DFT results

Co2W (#71) was studied in PBEsol+SOC, where its mean density of states in a window of roughly ±0.2 eV centred on E_F equals 1.297 states/eV per atom, its maximum site-projected spin moment equals 0.437 Bohr magnetons and its magnitude of the largest atomic orbital magnetic moment equals 0.049 Bohr magnetons.
AuCuBa2 (#160) was studied in r²SCAN, where its mean density of states in a window of roughly ±0.2 eV centred on E_F equals 0.690 states/eV per atom, its average v_F equals 3.609 10⁵ m/s, its unscreened plasma energy averaged over polarisation directions equals 2.361 eV, its in-plane Drude plasma frequency equals 2.286 eV, its c-axis Drude plasma frequency equals 2.504 eV and its bulk resistivity × MFP, directional mean equals 47.88 10⁻¹⁶ Ω m².
Cu2PtNiAl2 (P4mm) was studied in r²SCAN, where its mean density of states in a window of roughly ±0.2 eV centred on E_F equals 0.387 states/eV per atom.
Within r2SCAN+SOC, SnInAgTa (#47) is found to have a mean density of states in a window of roughly ±0.2 eV centred on E_F of 0.654 states/eV per atom and an average v_F of 4.073 10⁵ m/s.